First-principles data

Crystal & Case & Functional & Remark & C 1s BE relative to C coordinated to O and 2 C in acetylacetone vapor (1.31, 1.38 and 1.49 Å from the adjacent heavy atoms) [eV] & Initial-state part of the C 1s shift (relative to C bonded to O and 2 C in gaseous Hacac, 1.31, 1.38 and 1.49 Å from its heavy neighbours) [eV] & Final-state (screening) part of the C 1s shift (relative to C bonded to O and 2 C in gaseous Hacac, 1.31, 1.38 and 1.49 Å from its heavy neighbours) [eV] \\
\hline
α-cristobalite SiO2(101) with 4.9 Si-CH3 per nm² & C atom (in C5H8O2; bonded to O and 2 C, and to C of the surface) of reacted acetylacetone (enol) (turned into C6H11O2 (with CH3 from the slab, on Si)), coverage 0.61 per nm² & r2SCAN ΔSCF on r2SCAN+rVV10 geometries & not checked against measurements; other products may be lower & -1.22 & -0.52 & -0.70 \\